Calculated properties

With optB88-vdW, we obtain for TaNb$_4$P$_5$ (P-6m2, #187) (remark: doubtful: it includes the strain energy of another functional's geometry) an enthalpy of formation of -0.96 eV atom⁻¹.
With DFT (PBEsol), we obtain for TiSn3S4Se4 (Cm) an enthalpy of formation of -0.55 eV atom⁻¹.
With DFT (PBEsol), we obtain for CuAsSe$_2$ (P-4m2, #115) an enthalpy of formation of 0.00 eV atom⁻¹. In experiments on CuAsSe2 (phase not stated), the formation enthalpy is -73.8 kJ/mol (298 K, EMF).
Calculations on Ni4SiGe (P-6m2) with DFT (PBEsol) yield an enthalpy of formation of -0.44 eV atom⁻¹.
With DFT (PBE), we obtain for Mg3SnO4 (Cmmm) an enthalpy of formation of -2.06 eV atom⁻¹.
Calculations on hexagonal WSi2 (P6422) with SCAN yield an enthalpy of formation of -0.20 eV atom⁻¹. Measurements on WSi2 (MoSi2-type, C11b, I4/mmm) find a formation enthalpy of -92 kJ/mol, or -0.318 eV/atom (298 K).
Calculations on scandium orthoarsenate (I-4, #82) with DFT (PBE) (remark: doubtful: it includes the strain energy of another functional's geometry) yield an enthalpy of formation of -2.16 eV atom⁻¹.
With DFT (PBE), we obtain for Pb$_6$SSe$_5$ (C2/m, #12) an enthalpy of formation of -0.56 eV atom⁻¹.
With DFT (PBE), we obtain for Ni$_4$SiV$_3$ (Pm, #6) (remark: doubtful: it includes the strain energy of another functional's geometry) an enthalpy of formation of -0.21 eV atom⁻¹.
With PET-OMat-S (machine-learned potential), we obtain for TaNbCo$_6$Al$_4$ (Pmm2, #25) an enthalpy of formation of -0.42 eV atom⁻¹.
Calculations on lanthanum ditelluride (P6$_3$/mmc, #194) with PBE+D3(BJ) yield an enthalpy of formation of -1.03 eV atom⁻¹.
Calculations on FeNi$_2$Pb$_2$ (Pnma, #62) with DFT (PBE) yield an enthalpy of formation of 0.24 eV atom⁻¹.
Calculations on MgZnO2 (I41/amd) with DFT (PBEsol) yield an enthalpy of formation of -2.08 eV atom⁻¹.
With DFT (PBE), we obtain for Mn$_7$Co (Pmmm, #47) an enthalpy of formation of 0.00 eV atom⁻¹.
Calculations on Y$_2$ScAlN$_4$ (R3m, #160) with MACE-MPA-0 (machine-learned potential) yield an enthalpy of formation of -1.52 eV atom⁻¹.
Calculations on BaV$_2$O$_5$ (C2, #5) with PBE+U yield an enthalpy of formation of -2.75 eV atom⁻¹.
Calculations on In3As2Sb (Imm2) with r2SCAN+rVV10 (remark: doubtful: it includes the strain energy of another functional's geometry) yield an enthalpy of formation of -0.29 eV atom⁻¹.
With DFT (PBE), we obtain for w-indium mononitride an enthalpy of formation of 0.08 eV atom⁻¹. When it is measured, the formation enthalpy is -4.1 kcal/mol (298.15 K).
With DFT (PBE), we obtain for Al$_2$PAs (Cm, #8) (remark: doubtful: it includes the strain energy of another functional's geometry) an enthalpy of formation of -0.55 eV atom⁻¹.
Calculations on ScB$_3$N$_4$ (Pmm2, #25) with rev-vdW-DF2 yield an enthalpy of formation of -0.54 eV atom⁻¹.
With r2SCAN+D3(BJ), we obtain for SbOBr$_3$ (C2/m, #12) an enthalpy of formation of -0.84 eV atom⁻¹.
With DFT (PBEsol), we obtain for AuInSn (Cm, #8) an enthalpy of formation of -0.13 eV atom⁻¹.
Calculations on InGaPSb (Pm, #6) with SCAN (remark: doubtful: it includes the strain energy of another functional's geometry) yield an enthalpy of formation of -0.20 eV atom⁻¹.
With LAK, we obtain for In3P2As (Cm) (remark: doubtful: it includes the strain energy of another functional's geometry) an enthalpy of formation of -0.44 eV atom⁻¹.
Calculations on barium dihydride (Fm-3m, #225) with SevenNet-l3i5+D3(BJ) (machine-learned potential) yield an enthalpy of formation of -0.55 eV atom⁻¹. Experiment gives BaH2 (Pnma) a formation enthalpy of -171.2 kJ/mol (298 K).
Calculations on LT-TiPtGe with PET-OMat-S (machine-learned potential) yield an enthalpy of formation of -0.87 eV atom⁻¹.
Calculations on La$_{11}$MnNi$_3$Ge$_6$ (Cm, #8) with DFT (PBE) yield an enthalpy of formation of -0.63 eV atom⁻¹.
Calculations on AlBN$_2$ (P-6m2, #187) with DFT (LDA) yield an enthalpy of formation of -0.66 eV atom⁻¹.
Calculations on Pd$_5$CoSi$_2$Ge (Amm2, #38) with revPBE (remark: doubtful: it includes the strain energy of another functional's geometry) yield an enthalpy of formation of -0.48 eV atom⁻¹.
Calculations on BaCaSn$_2$O$_6$ (Pm, #6) with DFT (LDA) yield an enthalpy of formation of -2.55 eV atom⁻¹.
Calculations on TaWTiN$_3$ (P-62c, #190) with MACE-MPA-0 (machine-learned potential) yield an enthalpy of formation of -0.90 eV atom⁻¹.
Calculations on bracewellite (HCrO$_2$) with DFT (PBEsol) (remark: doubtful: it includes the strain energy of another functional's geometry) yield an enthalpy of formation of -1.66 eV atom⁻¹. In the lab, Cr2O3(H2O) (phase not stated) shows a formation enthalpy of -360 kcal/mol (298 K).